Calculated properties

Task: estimate the r²SCAN result for SrPdCd2 (Cmcm).
Answer: shear elastic modulus 20 GPa and E 53 GPa

Q: What does r2SCAN+rVV10 give for cuprous chloride-IV?
A: The shear elastic modulus is 20 GPa and the E is 56 GPa.
When CuCl (F-43m) is measured, the Young's modulus is 24.8 GPa. When CuCl (zincblende, F-43m) is measured, the shear modulus is 8.78 GPa (Hill average from single-crystal stiffnesses, ultrasonic pulse).

Q: What does r²SCAN give for tetragonal Zr3Cd (P4/mmm, tetragonal)?
A: The shear elastic modulus is 39 GPa and the E is 102 GPa.

Task: estimate the r2SCAN+rVV10 result for tetragonal Cs2HgF4 (I4/mmm, tetragonal).
Answer: shear elastic modulus 11 GPa and E 31 GPa

Task: estimate the r²SCAN result for tetragonal KNi4Al2As2 (I4/mmm, tetragonal).
Answer: shear elastic modulus 32.9 GPa and E 83 GPa

Task: estimate the r²SCAN result for tetragonal Ti2GeH (I4/mcm, tetragonal).
Answer: shear elastic modulus 105 GPa and E 255 GPa

Q: What does r²SCAN give for LiMgN (Pnma)?
A: The shear elastic modulus is 86.5 GPa and the E is 203 GPa.

Task: estimate the r²SCAN result for orthorhombic CsLiNpS3 (Cmcm, orthorhombic).
Answer: shear elastic modulus 20.6 GPa and E 51 GPa

Q: What does r²SCAN give for tetragonal Ti2Ni2In (P4/mbm, tetragonal)?
A: The shear elastic modulus is 72.6 GPa and the E is 188 GPa.

Task: estimate the PBE result for cubic ZrIr2 (Fd-3m, cubic).
Answer: shear elastic modulus 125.1 GPa and E 321 GPa

Q: What does PBE give for Ti4Nb3Sn (Im-3m)?
A: The shear elastic modulus is 18 GPa and the E is 53 GPa.

Q: What does PBE give for hexagonal Zr3Fe3Ga2Si (P-62m, hexagonal) (NSP calculation)?
A: The shear elastic modulus is 80 GPa and the E is 205 GPa.

Q: What does PBE give for ZrTaIr2 (Cmcm)?
A: The shear elastic modulus is 60.7 GPa and the E is 166 GPa.

Q: What does PBE give for orthorhombic ScNiAlSi (Cmc21, orthorhombic)?
A: The shear elastic modulus is 76 GPa and the E is 189 GPa.

Q: What does PBE give for zircon-type ScAsO4 (I41/amd)?
A: The shear elastic modulus is 67 GPa and the E is 173 GPa.

Q: What does PBE give for orthorhombic NbIrSi (Pnma, orthorhombic)?
A: The shear elastic modulus is 122 GPa and the E is 314 GPa.

Task: estimate the r²SCAN result for cubic Sc4Ir7As6 (Im-3m, cubic).
Answer: shear elastic modulus 65 GPa and E 176 GPa

Task: estimate the r2SCAN+U result for orthorhombic cobalt(III) oxyhydroxide (Pnma, orthorhombic) (NSP calculation).
Answer: shear elastic modulus 111 GPa and E 273 GPa

Q: What does r²SCAN give for CrB-type ThIr?
A: The shear elastic modulus is 21 GPa and the E is 61 GPa.

Task: estimate the r²SCAN result for hexagonal V2Be3Ge (P63/mmc, hexagonal).
Answer: shear elastic modulus 152 GPa and E 354 GPa

Q: What does r2SCAN+rVV10 give for Tl3TmTeSe5 (Cm)?
A: The shear elastic modulus is 17 GPa and the E is 44 GPa.

Q: What does r²SCAN give for Tc3Al (Fm-3m)?
A: The shear elastic modulus is 83 GPa and the E is 226 GPa.

Q: What does r²SCAN give for rhombohedral MoCrB4 (R-3m, rhombohedral) (NSP calculation)?
A: The shear elastic modulus is 239 GPa and the E is 565 GPa.

Task: estimate the PBE result for rhombohedral Al3CrO6 (R3, rhombohedral).
Answer: shear elastic modulus 134.1 GPa and E 336 GPa

Task: estimate the r²SCAN result for VCr3N (P4/mmm).
Answer: shear elastic modulus 131 GPa and E 309 GPa

Task: estimate the r²SCAN result for tetragonal Mg3Zr4In13 (P4/m, tetragonal).
Answer: shear elastic modulus 25 GPa and E 67 GPa

Task: estimate the r²SCAN result for elpasolite Cs2NaLaF6.
Answer: shear elastic modulus 17.5 GPa and E 45 GPa

Task: estimate the r2SCAN+rVV10 result for monoclinic mercury(II) metavanadate (C2/m, monoclinic).
Answer: shear elastic modulus 37 GPa and E 98 GPa

Task: estimate the r²SCAN result for tetragonal V5Ge3 (I4/mcm, tetragonal).
Answer: shear elastic modulus 114 GPa and E 269 GPa

Task: estimate the r2SCAN+rVV10 result for orthorhombic NaTlSeS2 (Cmc21, orthorhombic).
Answer: shear elastic modulus 11 GPa and E 29 GPa

Q: What does r²SCAN give for monoclinic K2PdTeO5 (P21/m, monoclinic)?
A: The shear elastic modulus is 20 GPa and the E is 52 GPa.

Task: estimate the r2SCAN+rVV10 result for CsNa2Sb (Fm-3m).
Answer: shear elastic modulus 11 GPa and E 27 GPa